Formula, Space group, Case, Method, Remark, Result
homogeneous gas reaction in which TaBr5 and SiCl4 swap ligands to yield TaBr4Cl and SiBrCl3, -, -, transition-state theory with Eckart tunneling on PBE0-D3(BJ)//ωB97X-D3(BJ), not checked against measurements, "log10 k at 100 °C (high-pressure limit, k in cm³ molecule⁻¹ s⁻¹) -27.4; log10 k at 200 °C (high-pressure limit, k in cm³ molecule⁻¹ s⁻¹) -24.8; log10 k at 300 °C (high-pressure limit, k in cm³ molecule⁻¹ s⁻¹) -23.1; log10 k at 400 °C (high-pressure limit, k in cm³ molecule⁻¹ s⁻¹) -21.9"
"In-Ga-Zn oxide (amorphous, 10:1:1 metal atomic ratio)", -, "O atom (neighbours In at 2.08 Å (which has 5 O), In at 2.19 Å (5 O), In at 2.21 Å (5 O), In at 2.27 Å (5 O)), quenched structure 1, no defects, broadening of 1 eV, energy axis shifted so the ZnO peak matches experiment", r2SCAN with half a core hole, not checked against measurements; a learned potential made the glass, "O K-edge XANES peak height (absolute cross section, peak 1 of 2) 1.14 Mb; maximum cross-section σ_max of O K-edge absorption peak 2 of 2 1.02 Mb"
"CoSi/O/CoSi stack ((001)-oriented B20 leads, 7.8 O atoms/nm²)", -, "layers listed bottom to top, close-packed directions aligned", r²SCAN, this method missed its lab check; an idealized interface; the parted faces rebuild; a lower structure may exist, minimum work of separation 2.08 J/m^2
hydroxylated (-111) surface of monoclinic HfO2 with 2.3 terminal and 2.3 bridging OH groups per nm², -, "C atom (bonded to 3 H and Al, and to Hf of the surface) of intact adsorbed AlMe2(OiPr), adsorption density 0.76 nm⁻²", r2SCAN on r2SCAN+rVV10 geometries, -, "ground-state partial charge on C from Bader analysis -0.69 e; Bader atomic charge q(C) in the core-hole final state, hole charge counted -1.36 e; Bader electrons gained by the adsorbate upon core-hole creation (overestimates the charge transfer) 0.18"
Si dangling bond with three C back bonds near the interface of SiO2 on 4H-SiC{0001} polar faces, -, "0.8 Å into the 4H-SiC from interface 1, the Si face, (0001), of 4H-SiC against SiO2, total charge -1, reaction: Si-H → H in one of that atom's back bonds", HSE, one path at one site in one model; the bonds that change differ from those named; this method missed its lab check, reverse reaction barrier 0.39 eV
amorphous InZnO_x (In/Zn = 1/2), -, "Zn atom (bonded to 4 O; 3.98 Å from the defect) (the higher in coupling of 2 such) at interstitial H (charge +1; as a hydroxyl; nearest metals Zn at 2.3 Å, In at 2.6 Å, In at 2.8 Å, In at 2.9 Å and Zn at 3.2 Å)", LAK on r2SCAN geometries, such values missed their lab check; a learned potential made the glass, ⁶⁷Zn NMR quadrupolar coupling parameter C_Q 32.5 MHz
hexagonal wurtzite Al0.67Sc0.33N(0001) slab between the Si-terminated (111) surfaces of two NiSi2 electrodes shorted together, -, "8 cation planes thick, ordered alloy with zigzag chains of the rarer cation, fluorite-type NiSi2 strained to fit the film, abrupt single-domain model", LDA on r2SCAN+rVV10 geometries, the same calculation in r2SCAN+rVV10 missed its lab check; includes any change in the interface's bonding, ΔΦB for electrons (P away from electrode − P toward electrode) -0.07 eV
two-dimensional MoS2 monolayer, -, "one impact of a neutral 25 eV He atom, incident along the normal, aimed at a point 0.1 Å from the highest Mo atom, on a line that passes 1.77 Å from S at the top and 1.80 Å from S at the top, slab at 0 K, depths below the host's highest atom, negative above it", r2SCAN molecular dynamics, "one trajectory, not a mean", total kinetic energy of the slab atoms after 0.4 fs 0.00 eV; total kinetic energy of the slab atoms after 2.3 fs 0.00 eV; total kinetic energy of the slab atoms after 4.2 fs 0.00 eV; total kinetic energy of the slab atoms after 6.1 fs 0.02 eV; total kinetic energy of the slab atoms after 8.3 fs 0.10 eV; total kinetic energy of the slab atoms after 10.2 fs 0.78 eV
"HfI4 on Si(100)(2×1) with a single OH and a single H on each dimer, the OH groups aligned on one side of the row", -, "not dissociated, surface concentration 0.85E14 cm-2", ωB97M-V//r2SCAN+rVV10, not checked against measurements, binding energy to the surface (negative if bound) -1.32 eV
gaseous PtBr4⁻, -, "doublet, anion of: platinum tetrabromide", ωB97X-D3(BJ), -, center-to-ligand d_min(Pt–Br) 2.365 Å; center-to-ligand d_max(Pt–Br) 2.441 Å; smallest angle between two Pt–Br bonds at the same Pt atom 90 degrees; largest Br–Pt–Br bond angle 177 degrees
low quartz (silica), -, "Sb replacing Si (SbSi), overall spin moment 1 μB when the defect charge is 0, 0 μB when it is -1, metastable arrangement when it is 0", HISS, -, mass-weighted atomic displacement between the relaxed 0 and -1 charge states 4.07 amu^½ Å; maximum atomic displacement between charge states 0 and -1 0.27 Å
a 6-atom Ru cluster on monolayer h-BN, -, unreacted with the surface, rev-vdW-DF2, the same calculation in r2SCAN+rVV10 missed its lab check, energy of the heaped or upright form less the flat-lying form -3.24 eV
substitutional H on an O site (H_O) in low-density amorphous InGaZnO4 (5.53 g/cm³), -, "charge: -1, H–Ga bond: 1.56 Å, nearest O to H: 2.53 Å", r²SCAN, a learned potential made the glass; this method's wavenumbers just missed their lab check, frequency of the highest harmonic H mode 1864 1/cm; QTAIM charge of H -0.40 e
the gas-phase dissociation SnH2F2 → SnH2F + F, -, -, B2GP-PLYP-D3(BJ)//ωB97X-D3(BJ), not checked against measurements, bond dissociation energy D_0 5.03 eV
gas-phase reaction PH2(nPr) → PH2 + nPr, -, -, PBE0-D3(BJ), -, "enthalpy of bond dissociation at 298 K 286.0 kJ/mol; reaction entropy change at 298 K, 1 bar 180 J/(mol K)"
ZnF2(110) with a single ZnF2 unit added, -, "reaction Zn* + 2 F* + 2 Hacac(g) → Zn(acac)2(g) + 2 HF(g) at the added Zn atom (originally bonded to 5 F), periodic surface cell, 1.65 nm² in area", RPBE//r2SCAN+rVV10, r2SCAN+rVV10 missed its lab check on which materials etch, overall reaction energy per removed atom 0.20 eV
"C adatom on CsCl-type ScAl(110), one per surface cell", -, periodic surface cell of 128 Å², r²SCAN, the bare face reconstructs in this cell, average interfacial Al-C bond length (added atoms to substrate) 1.98 Å; average interfacial Sc-C bond length (added atoms to substrate) 2.25 Å
solid HfF4, C2/c, etch reaction HfF4(s) + CH3COOH(g) → HfF3(CH3COO)(g) + HF(g), ωB97M-V//r2SCAN+rVV10, only r2SCAN+rVV10 has a lab check's verdict, overall reaction energy per removed atom 2.81 eV
"In-Ga-Zn oxide (amorphous, 2:1:2 metal atomic ratio)", -, "O atom (bonded to 1 In, 1 Ga and 1 Zn; 2.81 Å from the defect) at an O vacancy holding one H (charge -1; as H on metal; the missing O was bonded to 2 In, 1 Ga and 1 Zn; nearest metals Zn at 1.9 Å, In at 2.0 Å, In at 2.5 Å, Ga at 2.6 Å and Zn at 3.2 Å)", r²SCAN, "such values missed their lab check; a learned potential made the glass; metals trap two of the electrons, and in HSE06 such forms are almost never as stable as charge +1", ¹⁷O quadrupolar coupling constant C_Q 4.81 MHz; quadrupolar asymmetry parameter ηQ 0.30
"freestanding Hf0.5Zr0.5O2 membrane with (110) faces and 6 cation layers, derived from the monoclinic P21/c polymorph", -, "alternately stacked hafnium and zirconium planes, uncoated", r2SCAN+rVV10, not checked against measurements, average bond length d_avg of surface O coordinated to 2 metal atoms 1.98 Å; mean Bader charge qB of μ_2-O at the surface -1.25 e; average bond length d_avg of surface O coordinated to 3 metal atoms 2.11 Å; mean Bader charge qB of μ_3-O at the surface -1.31 e
fluorine substituting for oxygen in amorphous indium gallium zinc oxide (In:Ga:Zn = 1:4:1), -, "O site, originally CN = 3 with r(O–Ga) = 1.83, 1.92, 2.15 Å, EC − EF = 0, w.r.t. ½F2 and ½O2", HISS, a learned potential made the glass; not checked against measurements; one site in one model, energy required to form the defect in charge state +1 0.39 eV; energy required to form the defect in charge state -1 0.56 eV
rock-salt LaS, Fm-3m, r2SCAN structure, PBEsol + Boltzmann transport with a constant relaxation time, "the same calculation in r2SCAN missed its lab check on Hall coefficients for a constant mean free path; without dispersion, so weakly bound layers or chains may lie too far apart", initial slope dρ_H/dB of the ordinary Hall resistivity at 295 K (negative if electron-like) -2.83 ×10⁻¹⁰ m³/C
Ni at the (11-22)[1-100] symmetric tilt grain boundary in hcp Ru, -, one solute atom per 0.95 nm², r²SCAN, not checked against measurements; the host has moments that may be an artifact, "E_seg^FS (substitutional site in bulk Ru → most stable site on either fracture surface, negative = bound) -0.73 eV"
charge-compensated Nb-doped polar orthorhombic ZrO2 (Pca2_1) with Nb on 12.5% and vacancies on 3.12% of the cation sites, -, "stress-free, Zr27Nb4O64 SQS supercell, one configuration", HSE, -, "εr^S (static, mean) 27.5; clamped static relative permittivity along a (long axis) 22.6; ε22(0), electronic plus ionic, at fixed strain 28.4; low-frequency dielectric constant along [001], the polar axis, at constant strain 31.7"